DFT results

At the WC level, an Au substitutional on Pt (AuPt) in PtZn7 [Fm-3m, no. 225] (site fraction 1/4) shows a D(E) averaged from about 0.4 eV below to about 0.4 eV above EF of 0.283 states/eV per atom.
At the DFT-r2SCAN level, a W substitutional on Ta (WTa) in HfZrTaSi6 [P2, no. 3] (site fraction 1/4) shows a unit cell dimension a of 4.864 angstrom, a lattice parameter b of 6.734 angstrom, a length of lattice vector c of 4.897 angstrom, an avg. dopant–NN distance (10 neighbors) of 2.732 angstrom and a change in cell volume per atom of -0.694 %.
According to PBEsol+DMFT, Mn2Co2SiGe [P-6m2, no. 187] has a largest long-lived d-shell local moment in the paramagnetic state of 2.538 μ_B and a highest instantaneous on-site magnetic moment of the d electrons of 2.943 μ_B.
At the DFT-r2SCAN level, ZnInAsSe [R3m, no. 160] shows a unit cell dimension a of 4.192 angstrom and a length of lattice vector c of 20.37 angstrom.
At the WC level, Na substituting for Al (site 2 of 2) in D022 NbAl3 [I4/mmm] (6.67% Na) shows a D(E) averaged from about 0.4 eV below to about 0.4 eV above EF of 0.373 states/eV per atom.
According to DFT-HSE06, a neutral vacant In site (Va(In)) in Mg2InVO6 [R3, no. 146] (40-atom host supercell) (remark: doubtful) has a computed widest gap in the density of states around EF of 1.863 eV.
According to mBEEF, a Nb substitutional on Ta (NbTa) (next to 5 Ta and 3 W) in Ta4W3 [R-3m, no. 166] (site fraction 1/16) (remark: doubtful: it includes the strain energy of another functional's geometry) has a substitution energy of 0.0 eV.
According to DFT-PBEsol, RhNi3(100) [Pmmn, no. 59] (film thickness 8.2 Å) has a D(E) averaged from about 0.2 eV below to about 0.2 eV above EF of 1.549 states/eV per atom, a spin polarisation near the Fermi level of -59.62 % and a largest single-site spin moment (m_max) of 0.872 μ_B.
According to HISS+SOC, S substituting for Se (site 1 of 2) in a sheet of ReSeTe (1 in 12) (remark: doubtful) has a valence band maximum below the vacuum level of 5.4 eV.
According to DFT-PBEsol, Sc2VAsO8 [I-4m2, no. 119] has a bulk elastic modulus of 158 GPa.
According to TM, La4Br5Cl(010) [C2/m, no. 12] (film thickness 6.0 Å) has a workfunction of 2.8 eV.
At the DFT-r2SCAN level, Ta4Rh5(100) [I4/mmm, no. 139] (film thickness 12.6 Å) shows a mean nearest-neighbor separation of 2.601 angstrom, a geometric slab thickness excluding atomic radii of 11.48 angstrom and a shortest nearest-neighbor distance of 2.520 angstrom.